crystal & symmetry & method & remark & CrRu$_8$–CrPd$_8$ mixing energy (I4/mmm endmembers as reference) [meV per atom] \\
\hline
CrPd6Ru2 & Immm & DFT-PBEsol & doubtful: the cell and its end members may not have kept one structure & 102.7 \\